DFT results

| Formula | Space group | System | Theory | Remark | Result |
|---|---|---|---|---|---|
| wurtzite BeO | P63mc | Mo on Be's site | DD-RSH-CAM | not converged with the cell's size; less sure for a partly filled d or f shell; the host's gap may be too wide | (-3/-4) transition level above the valence band 10.19 eV; (-3/-4) transition level below the conduction band 1.48 eV |
| copper (110) surface, bare before adsorption, with 11.2 × 10¹⁴ H atoms/cm² adsorbed | - | periodic surface cell, 0.72 nm² in area | r2SCAN+rVV10 | - | Q_Bader (mean) of added H bound to 3 Cu -0.30 e; r(H-Cu), average bond length for added H atoms bonded to 3 Cu 1.725 Å |
| hydroxylated monoclinic HfO2(-111), with 2.3 terminal OH and 2.3 bridging OH per nm² | - | N atom (in C6H15HfN2; bonded to 2 C and Hf, and to Hf of the surface; N-C 1.46 to 1.49 Å, N-Hf 2.15 Å, N-surface Hf 2.27 Å) of the adsorbed product of the step O-Hf(NEtMe)3* → O-Hf(NEtMe)(NMeCHMe)* + HNEtMe (earlier: Hf(NEtMe)4 binds at O-H and loses NEtMe as HNEtMe), coverage 0.76 per nm² | PBEsol ΔSCF on r2SCAN+rVV10 geometries | not checked against measurements; the product may have lower forms | N 1s binding energy shift vs. N bound to 2 C and Hf in gaseous TEMAH -0.05 eV |
| clean α-Al2O3(0001) | - | Cl atom (in Cl4Mo; bonded to Mo, and to Al of the surface; Cl-Mo 2.63 Å, Cl-surface Al 2.23 Å) of the adsorbed product of the step MoCl5 → MoCl4* + Cl*, areal coverage of 0.73 per square nanometer | r2SCAN on r2SCAN+rVV10 geometries | the product may have lower forms | ground-state Bader charge of Cl -0.69 e; QTAIM charge of Cl in the presence of the core hole, including the hole's charge 0.01 e; number of electrons gained by the adsorbate on core-hole formation from Bader analysis, which overestimates the charge transfer 0.24 |
| CH3CH(CH3)NCHCH(ads) → CH3C(CH3)NCHCH(ads) + H(ads) on Si-terminated NiSi2(111) | - | - | optB88-vdW//rev-vdW-DF2 | the same calculation in rev-vdW-DF2 missed its lab check | reaction barrier measured from the adsorbed reactant 1.43 eV |
| reaction 5 Al(N(CH3)2)3(g) + Ti(N(CH3)2)2Cl2(g) → Al3Ti(s) + 2 AlCl(g) + 17 CH3NCH2(g) + 17/2 H2(g) | - | - | ωB97M(2) with measured sublimation enthalpies and rev-vdW-DF2's formation energy of the solid | the same calculation in ωB97M-V missed its lab check | enthalpy change of the reaction at 298 K 25.70 eV |
| an SnS-type monolayer of GeSe | - | relaxed from a polar start | HSE06 on r2SCAN+rVV10 geometries | not checked against measurements | valence band maximum relative to the vacuum above (at 0.78 of the way from Γ to X) -5.098 eV; conduction-band minimum (CBM) located 0.76 of the way from Γ to Y, measured from the upper-surface vacuum level -3.220 eV |
| C11b MoSi2 | - | scandium atom occupying a molybdenum lattice site (Sc_Mo) | RPBE | not checked against measurements | lowest principal elastic dipole moment (positive sign: defect expands the lattice) 6.8 eV; intermediate eigenvalue of the elastic dipole tensor (positive for lattice expansion) 6.8 eV; maximum eigenvalue of the elastic dipole tensor P_ij (positive = expansive) 13.8 eV |
| gaseous GaOF | - | name: fluorooxogallium | ωB97M-V//ωB97X-D3(BJ) | - | O 2p character of the vertically ionized orbital 88 %; Ga 4p character of the vertically ionized orbital 8 %; r.m.s. radius of the orbital that loses an electron on vertical ionisation 1.0 Å |
| RuSi (ruthenium silicide) | Pm-3m | (1 0 0) face, outer planes as cut: Ru/Si/Ru/Si at depths of 0.0/1.5/2.9/4.4 Å | rev-vdW-DF2 | not checked against measurements | surface energy σ (at mid-range chemical potentials) 3.17 J m⁻²; surface energy σ (Si-poor limit) 2.91 J m⁻²; surface energy σ (Si-rich limit) 3.44 J m⁻² |
| gaseous InBr3(NCMe)⁺ | - | doublet, cation of: (acetonitrile)tribromoindium | ωB97X-D3(BJ) | - | zero-point vibrational energy (ZPVE) 1.348 eV |
| La-Pd-Pb compound La2Pd2Pb | P4/mbm | r2SCAN-relaxed structure | LAK | - | Sharvin conductance per unit area through the (001) plane 0.366 ×10¹⁵ S/m²; Sharvin conductance per unit area through the (100) plane 0.321 ×10¹⁵ S/m²; Sharvin conductance per unit area through the (110) plane 0.326 ×10¹⁵ S/m²; Sharvin conductance per unit area through the (101) plane 0.379 ×10¹⁵ S/m²; Sharvin conductance per unit area through the (111) plane 0.381 ×10¹⁵ S/m² |